Relaxed structures from a DFT study of B on Ga's site at the perfect screw dislocation in GaAs (F-43m)

They can include metastable forms and reference structures, such as a clean host or a free molecule. Learned potentials proposed many of the starting structures, and made any amorphous part.

The defect in the dipole's cell (As288BGa287), relaxed in r2SCAN:
576
Lattice="21.2493 -19.6576 2.0034 20.655 19.6576 -2.0062 0 0 16.0337" pbc="T T T"
Ga 30.107 10.221 -0.965
As 13.84 9.348 -0.751
Ga 13.837 6.893 -0.679
As 27.782 9.439 -0.742
As 25.465 6.182 -0.556
Ga 16.155 10.179 -0.601
Ga 23.124 10.259 -0.564
As 16.153 12.634 -0.568
Ga 25.431 13.551 -0.59
As 18.509 6.125 -0.505
Ga 20.82 6.965 -0.485
As 20.809 9.42 -0.529
As 23.114 12.716 -0.506
Ga 18.462 13.475 -0.476
Ga 18.541 3.672 -0.359
As 18.438 15.928 -0.329
Ga 20.738 16.782 -0.297
Ga 40.726 0.4 0.025
As 20.657 19.231 -0.03
Ga 5.787 0.479 0.111
As 25.696 -3.66 0.381
Ga 14.125 -2.958 0.384
As 5.687 2.92 0.384
Ga 35.982 3.601 0.436
Ga 28.005 -2.811 0.463
As 33.682 2.71 0.608
Ga 8.002 3.695 0.619
As 11.855 -3.887 0.695
Ga 30.013 0.509 0.662
As 8.008 6.162 0.731
As 30.401 -6.947 0.826
Ga 11.812 -6.304 0.776
Ga 31.283 6.937 0.916
As 10.333 9.404 0.977
As 31.289 9.397 0.989
As 9.461 -6.979 1.123
Ga 10.328 6.942 1.059
Ga 32.709 -6.15 1.189
As 28.952 6.199 1.248
Ga 12.662 10.181 1.206
As 32.699 -3.668 1.273
As 12.727 2.784 1.33
Ga 28.96 3.763 1.323
Ga 26.619 10.267 1.298
As 15.015 6.095 1.373
As 17.322 9.38 1.423
As 24.296 9.452 1.424
As 26.618 12.731 1.366
Ga 14.98 13.45 1.422
Ga 7.041 -2.772 1.529
Ga 15.03 3.636 1.521
As 21.99 6.155 1.528
Ga 17.331 6.924 1.475
Ga 24.301 6.997 1.456
Ga 19.636 10.217 1.475
As 19.624 12.672 1.525
Ga 21.934 13.513 1.523
As 4.739 -3.645 1.586
Ga 35.029 -2.928 1.578
As 26.649 2.917 1.583
As 10.714 -0.571 1.661
As 19.711 2.85 1.683
Ga 22.013 3.7 1.671
As 21.897 15.965 1.681
As 34.885 -0.485 1.909
Ga 12.948 0.368 1.919
Ga 26.636 0.464 1.908
As 17.512 -0.453 2.026
As 24.375 -0.391 2.008
Ga 2.281 0.435 2.005
Ga 19.807 0.403 1.974
Ga 37.212 0.37 2.007
As 6.956 -0.335 2.096
As 20.004 -16.808 2.294
Ga 22.308 -15.955 2.308
As 22.208 -3.687 2.29
Ga 17.573 -2.906 2.276
Ga 24.512 -2.831 2.327
As 22.282 -13.5 2.445
As 19.926 -6.988 2.443
Ga 22.237 -6.14 2.446
As 15.272 -3.756 2.405
As 37.168 2.811 2.393
Ga 4.533 3.73 2.406
Ga 17.622 -12.747 2.495
Ga 24.593 -12.662 2.517
As 17.618 -10.289 2.545
As 24.591 -10.204 2.545
Ga 19.933 -9.444 2.493
Ga 15.28 -6.211 2.541
As 15.306 -13.594 2.596
As 26.906 -6.905 2.597
As 29.245 -3.641 2.579
Ga 10.613 -2.918 2.614
Ga 26.903 -9.361 2.676
As 9.175 3.012 2.721
Ga 32.434 3.546 2.735
Ga 12.963 -9.488 2.764
As 12.969 -7.036 2.776
Ga 29.234 -6.107 2.772
As 32.443 6.034 2.838
Ga 30.112 10.24 3.043
Ga 9.075 0.606 3.067
B 29.982 0.632 3.091
As 11.521 6.111 3.133
As 33.916 -7.024 3.191
Ga 8.29 -6.106 3.19
Ga 11.524 3.642 3.229
Ga 31.512 -2.863 3.281
As 30.101 2.725 3.251
Ga 13.839 6.923 3.334
Ga 27.786 6.991 3.285
As 13.828 9.387 3.263
As 27.786 9.449 3.275
As 8.315 -3.635 3.363
Ga 16.15 10.193 3.409
Ga 23.121 10.251 3.444
As 16.14 12.649 3.443
Ga 25.428 13.542 3.41
As 18.503 6.113 3.503
As 25.465 6.187 3.455
Ga 20.815 6.957 3.521
As 20.807 9.412 3.478
As 23.113 12.706 3.5
Ga 18.453 13.484 3.536
As 36.219 -3.755 3.561
As 16.218 2.811 3.585
Ga 25.483 3.735 3.574
Ga 38.519 -2.908 3.692
Ga 3.543 -2.838 3.65
As 23.183 2.887 3.694
Ga 18.529 3.657 3.651
As 18.421 15.939 3.685
Ga 20.723 16.789 3.718
As 28.112 -0.215 3.805
As 38.447 -0.457 3.947
As 3.384 -0.398 3.993
As 20.972 -0.424 4.004
Ga 16.27 0.372 3.968
Ga 23.251 0.44 3.981
Ga 33.816 0.403 4.018
Ga 40.741 0.4 4.003
As 20.628 19.237 3.996
As 13.941 -0.484 4.07
As 31.495 -0.443 4.073
Ga 5.652 0.437 4.077
As 23.479 -16.773 4.288
Ga 18.824 -16 4.331
As 18.741 -3.73 4.294
Ga 21.042 -2.874 4.264
Ga 18.759 -6.186 4.44
As 25.74 -3.589 4.384
Ga 14.08 -2.929 4.39
Ga 28.06 -2.698 4.431
As 5.708 2.906 4.395
As 18.801 -13.542 4.476
As 25.761 -13.473 4.527
Ga 21.115 -12.694 4.458
As 21.111 -10.234 4.498
Ga 23.427 -9.386 4.533
As 16.45 -7.033 4.53
As 23.43 -6.922 4.472
Ga 35.978 3.633 4.459
Ga 14.118 -12.802 4.646
Ga 16.446 -9.492 4.566
Ga 25.75 -6.064 4.557
Ga 28.074 -12.651 4.697
As 14.132 -10.34 4.714
As 28.076 -10.197 4.701
As 11.746 -3.667 4.68
As 33.667 2.801 4.66
Ga 7.997 3.834 4.679
As 30.407 -6.957 4.84
Ga 11.76 -6.153 4.775
As 7.987 6.257 4.754
Ga 30.401 -9.414 4.928
Ga 31.279 6.917 4.903
As 10.335 9.421 4.986
As 31.287 9.382 4.984
As 9.452 -6.953 5.138
Ga 10.333 6.961 5.065
Ga 32.747 -6.24 5.166
As 32.771 -3.81 5.222
As 28.975 6.102 5.224
Ga 12.656 10.212 5.237
Ga 28.974 3.621 5.338
Ga 26.607 10.278 5.302
As 12.721 2.734 5.368
As 15.011 6.076 5.376
As 17.322 9.377 5.426
As 24.292 9.447 5.434
As 26.603 12.731 5.377
Ga 14.971 13.46 5.44
Ga 7.061 -2.815 5.503
Ga 15.029 3.61 5.537
As 21.985 6.157 5.536
Ga 17.327 6.918 5.483
Ga 24.296 6.991 5.465
Ga 19.637 10.216 5.482
As 19.628 12.673 5.527
Ga 21.941 13.517 5.528
As 4.747 -3.662 5.585
Ga 35.057 -2.941 5.567
As 26.641 2.926 5.594
Ga 9.041 0.553 5.674
As 19.711 2.85 5.688
Ga 22.012 3.704 5.673
As 21.91 15.972 5.68
Ga 26.827 0.496 5.836
As 35.07 -0.496 5.895
Ga 19.787 0.401 5.95
As 17.504 -0.462 5.973
As 6.833 -0.393 6.026
As 24.498 -0.371 5.973
Ga 37.331 0.371 5.998
Ga 12.855 0.328 6.134
Ga 2.271 0.435 6.052
As 20.005 -16.81 6.298
Ga 22.308 -15.961 6.311
As 22.225 -3.676 6.299
Ga 17.564 -2.91 6.269
Ga 24.53 -2.813 6.333
As 15.264 -3.765 6.384
As 37.184 2.806 6.39
Ga 4.529 3.729 6.389
As 22.286 -13.505 6.451
Ga 17.626 -12.734 6.504
Ga 24.597 -12.661 6.525
Ga 19.938 -9.436 6.502
As 19.933 -6.979 6.454
Ga 15.276 -6.22 6.534
Ga 22.246 -6.132 6.454
As 15.311 -13.57 6.616
As 17.623 -10.278 6.557
As 24.591 -10.204 6.552
As 26.903 -6.917 6.601
As 29.23 -3.63 6.577
Ga 12.957 -9.494 6.733
Ga 26.908 -9.378 6.676
As 12.959 -7.037 6.721
As 9.17 2.869 6.652
Ga 29.22 -6.093 6.768
Ga 10.611 -3.018 6.827
As 31.588 -0.524 6.823
Ga 32.419 3.655 6.807
As 32.457 6.114 6.859
Ga 30.108 10.22 7.045
Ga 31.555 -2.944 7.126
As 10.699 -0.592 7.085
As 11.506 6.106 7.134
As 33.896 -6.984 7.242
Ga 8.27 -6.113 7.211
Ga 11.48 3.642 7.203
Ga 27.785 6.984 7.243
Ga 13.835 6.901 7.333
As 13.836 9.358 7.257
As 27.783 9.438 7.257
As 8.273 -3.655 7.403
As 30.116 2.874 7.367
Ga 16.152 10.185 7.414
As 16.147 12.641 7.445
Ga 25.433 13.55 7.426
As 18.511 6.124 7.513
As 25.469 6.176 7.457
Ga 20.822 6.964 7.534
As 20.811 9.419 7.489
Ga 23.126 10.258 7.452
As 23.115 12.715 7.511
Ga 18.458 13.478 7.539
As 36.196 -3.745 7.59
As 16.244 2.817 7.602
Ga 25.482 3.724 7.611
Ga 38.499 -2.905 7.713
Ga 3.56 -2.831 7.651
As 23.178 2.887 7.697
Ga 18.543 3.671 7.659
As 18.432 15.932 7.684
Ga 20.733 16.783 7.718
Ga 33.746 0.335 7.835
Ga 23.261 0.438 7.931
As 38.414 -0.458 8.005
As 3.483 -0.386 8.004
As 20.957 -0.417 7.986
As 27.797 -0.377 7.977
Ga 16.435 0.38 7.974
Ga 40.705 0.399 8.036
As 20.648 19.232 7.979
As 14.193 -0.506 8.059
Ga 5.787 0.48 8.129
As 23.471 -16.77 8.301
Ga 18.829 -15.994 8.337
As 18.73 -3.719 8.297
Ga 21.034 -2.866 8.263
Ga 30.007 0.557 8.342
Ga 18.756 -6.175 8.446
As 25.705 -3.652 8.399
Ga 14.125 -2.958 8.399
As 5.687 2.921 8.401
As 18.804 -13.541 8.481
As 25.763 -13.472 8.538
Ga 21.114 -12.699 8.463
As 21.107 -10.243 8.505
Ga 23.42 -9.401 8.542
As 16.443 -7.015 8.538
As 23.413 -6.946 8.482
Ga 28.017 -2.8 8.483
Ga 35.972 3.607 8.45
Ga 16.447 -9.472 8.575
Ga 25.727 -6.105 8.568
As 33.664 2.735 8.63
Ga 8.003 3.696 8.635
Ga 14.13 -12.747 8.66
Ga 28.07 -12.628 8.74
As 14.125 -10.285 8.723
As 28.075 -10.177 8.726
As 11.856 -3.887 8.71
As 8.007 6.163 8.747
As 30.399 -6.934 8.844
Ga 11.812 -6.304 8.79
Ga 30.406 -9.401 8.94
Ga 31.288 6.956 8.933
As 10.332 9.407 8.992
As 31.293 9.413 9.005
As 9.461 -6.98 9.136
Ga 10.327 6.944 9.075
Ga 32.7 -6.113 9.198
As 28.942 6.255 9.247
Ga 12.661 10.187 9.215
As 32.678 -3.62 9.287
As 12.728 2.784 9.346
Ga 28.945 3.837 9.335
Ga 26.624 10.259 9.31
As 15.015 6.097 9.385
As 17.321 9.382 9.437
As 24.299 9.448 9.44
As 26.621 12.725 9.38
Ga 14.975 13.457 9.436
Ga 7.042 -2.773 9.545
Ga 15.031 3.637 9.535
As 21.996 6.152 9.545
Ga 17.331 6.925 9.491
Ga 24.309 6.993 9.472
Ga 19.635 10.218 9.491
As 19.622 12.673 9.539
Ga 21.933 13.513 9.538
As 4.741 -3.647 9.603
Ga 35.017 -2.912 9.591
As 26.66 2.909 9.607
As 10.715 -0.571 9.679
As 19.717 2.85 9.701
Ga 22.02 3.696 9.689
As 21.896 15.966 9.695
As 34.847 -0.471 9.912
Ga 12.95 0.368 9.936
Ga 26.601 0.444 9.922
As 17.52 -0.451 10.041
As 24.342 -0.398 10.004
Ga 2.275 0.434 10.019
Ga 19.819 0.403 9.988
Ga 37.185 0.375 10.019
As 6.957 -0.336 10.112
As 19.999 -16.809 10.31
Ga 22.304 -15.957 10.324
As 22.2 -3.692 10.303
Ga 17.577 -2.903 10.291
Ga 24.501 -2.839 10.339
As 15.275 -3.752 10.421
As 37.159 2.814 10.407
Ga 4.531 3.728 10.423
As 22.28 -13.502 10.461
Ga 17.622 -12.746 10.51
Ga 24.592 -12.663 10.533
Ga 19.932 -9.446 10.508
As 19.923 -6.989 10.458
Ga 22.232 -6.145 10.46
As 15.306 -13.586 10.612
As 17.619 -10.287 10.561
As 24.591 -10.204 10.562
As 26.909 -6.903 10.618
Ga 15.283 -6.206 10.556
As 29.264 -3.622 10.621
Ga 10.614 -2.919 10.63
Ga 26.904 -9.359 10.692
As 9.175 3.011 10.737
Ga 12.968 -9.478 10.78
As 12.972 -7.028 10.792
Ga 29.239 -6.092 10.794
Ga 32.472 3.634 10.773
As 32.476 6.099 10.861
Ga 30.028 0.607 10.955
Ga 9.076 0.605 11.084
As 11.521 6.11 11.148
Ga 30.114 10.243 11.063
As 33.911 -7.016 11.196
Ga 8.292 -6.109 11.206
Ga 11.524 3.642 11.244
As 30.125 3.011 11.292
Ga 13.839 6.923 11.347
Ga 27.787 6.998 11.313
As 13.827 9.386 11.273
As 27.788 9.455 11.297
As 8.316 -3.636 11.379
Ga 31.553 -2.887 11.376
Ga 16.149 10.194 11.423
Ga 25.431 13.536 11.426
As 18.504 6.113 11.518
As 25.47 6.185 11.475
Ga 20.818 6.956 11.537
As 20.808 9.412 11.493
Ga 23.123 10.25 11.459
As 16.14 12.65 11.455
As 23.113 12.706 11.515
Ga 18.452 13.485 11.55
As 36.214 -3.747 11.572
As 16.22 2.812 11.601
Ga 25.494 3.732 11.598
Ga 38.516 -2.903 11.706
Ga 3.543 -2.84 11.666
As 23.192 2.887 11.716
Ga 18.531 3.657 11.667
As 18.421 15.94 11.698
Ga 20.724 16.79 11.733
As 27.906 -0.336 11.899
As 38.441 -0.453 11.956
As 3.382 -0.399 12.006
As 20.978 -0.422 12.024
Ga 16.277 0.373 11.984
Ga 23.259 0.439 12.003
Ga 40.737 0.401 12.014
As 20.629 19.238 12.008
As 13.946 -0.483 12.087
Ga 5.65 0.435 12.092
Ga 33.87 0.371 12.087
As 23.477 -16.775 12.304
Ga 18.818 -16.002 12.346
As 18.742 -3.726 12.31
Ga 21.042 -2.872 12.28
As 25.69 -3.641 12.406
Ga 14.083 -2.928 12.407
As 31.635 -0.554 12.401
As 5.707 2.904 12.411
As 18.797 -13.545 12.492
As 25.759 -13.476 12.543
Ga 21.11 -12.701 12.475
As 21.103 -10.243 12.515
Ga 23.417 -9.401 12.55
As 16.455 -7.023 12.546
As 23.409 -6.944 12.489
Ga 18.763 -6.18 12.457
Ga 27.991 -2.772 12.461
Ga 35.974 3.629 12.479
Ga 16.457 -9.478 12.583
Ga 25.724 -6.1 12.577
Ga 14.143 -12.765 12.664
Ga 28.072 -12.655 12.713
As 14.146 -10.313 12.732
As 28.074 -10.202 12.718
As 11.748 -3.665 12.697
As 33.67 2.785 12.678
Ga 7.995 3.831 12.695
Ga 11.762 -6.15 12.793
As 7.985 6.254 12.771
Ga 30.399 -9.42 12.946
As 30.409 -6.965 12.86
Ga 31.285 6.929 12.935
As 10.337 9.413 13.003
As 31.29 9.392 13.008
Ga 10.332 6.955 13.082
As 9.453 -6.95 13.157
Ga 32.76 -6.29 13.203
As 32.803 -3.875 13.279
As 28.971 6.137 13.276
Ga 12.663 10.187 13.261
Ga 26.609 10.274 13.328
As 12.721 2.734 13.384
Ga 28.975 3.663 13.423
As 15.01 6.077 13.391
As 17.321 9.376 13.441
As 26.603 12.729 13.398
Ga 7.061 -2.817 13.519
Ga 17.327 6.917 13.498
Ga 24.297 6.993 13.483
As 24.292 9.448 13.451
Ga 19.637 10.216 13.496
As 19.628 12.673 13.542
Ga 14.979 13.448 13.461
Ga 21.941 13.517 13.543
As 4.747 -3.666 13.601
Ga 35.072 -2.954 13.598
As 26.648 2.922 13.624
Ga 15.028 3.611 13.552
As 21.986 6.156 13.553
Ga 9.04 0.552 13.69
As 19.711 2.85 13.705
Ga 22.013 3.702 13.692
As 21.91 15.973 13.696
As 35.133 -0.508 13.945
Ga 26.789 0.488 13.908
As 17.509 -0.46 13.993
As 6.831 -0.394 14.042
As 24.476 -0.379 14.024
Ga 19.794 0.401 13.972
Ga 37.373 0.374 14.032
Ga 12.856 0.328 14.15
Ga 2.272 0.435 14.066
As 20.002 -16.81 14.312
Ga 22.306 -15.963 14.327
As 22.212 -3.681 14.32
Ga 17.566 -2.909 14.288
As 15.266 -3.762 14.403
Ga 24.515 -2.825 14.358
As 37.192 2.808 14.407
Ga 4.528 3.727 14.405
As 22.283 -13.507 14.468
Ga 17.627 -12.736 14.523
Ga 24.595 -12.665 14.542
Ga 19.936 -9.439 14.521
As 19.928 -6.982 14.472
Ga 22.24 -6.138 14.472
As 15.313 -13.571 14.633
As 17.623 -10.279 14.575
As 24.587 -10.211 14.569
As 26.898 -6.93 14.618
Ga 15.279 -6.217 14.552
As 29.224 -3.648 14.598
Ga 26.905 -9.387 14.694
As 12.961 -7.032 14.74
As 9.169 2.867 14.669
Ga 12.962 -9.488 14.754
Ga 29.216 -6.106 14.788
Ga 10.612 -3.018 14.844
Ga 32.414 3.627 14.832
As 32.457 6.093 14.88
As 31.618 -0.585 15.044
As 10.699 -0.592 15.1
Ga 8.27 -6.114 15.23
Ga 31.569 -3.014 15.171
Ga 11.479 3.64 15.22
As 11.506 6.103 15.152
As 33.91 -7.018 15.273
Ga 27.785 6.985 15.292
As 8.273 -3.656 15.421
As 30.136 2.783 15.411
As 36.212 -3.758 15.614
As 16.242 2.818 15.618
Ga 25.474 3.732 15.623
Ga 38.511 -2.908 15.733
Ga 3.561 -2.832 15.666
As 23.175 2.886 15.717
Ga 33.806 0.306 15.878
As 38.445 -0.462 16.034
As 3.482 -0.386 16.02
As 20.956 -0.418 16.017
As 27.835 -0.383 16.032
Ga 16.432 0.381 15.99
Ga 23.258 0.437 15.975
As 14.191 -0.506 16.076
As 23.471 -16.771 16.317
As 18.728 -3.72 16.317
Ga 21.032 -2.867 16.287
Ga 18.834 -15.992 16.355
As 18.805 -13.54 16.5
Ga 21.115 -12.699 16.481
As 21.106 -10.244 16.523
As 23.409 -6.949 16.5
Ga 18.754 -6.176 16.466
As 25.762 -13.474 16.555
Ga 16.446 -9.476 16.593
Ga 23.418 -9.404 16.559
As 16.442 -7.017 16.557
Ga 25.722 -6.112 16.581
Ga 14.127 -12.756 16.677
As 14.124 -10.292 16.742
As 28.074 -10.182 16.745
Ga 28.069 -12.632 16.757
Ga 30.407 -9.411 16.957
